HSE06+D3 predicts that antimony oxybromide (P4/nmm) has an a of 3.775 angstrom, a unit-cell parameter c of 8.523 angstrom, a mass density of 5.950 g cm⁻³, an avg. NN distance r_NN of 2.525 angstrom, a minimum distance from Br to its nearest neighbors of 3.092 angstrom and a largest Br–ligand distance in the first coordination shell of 3.350 angstrom.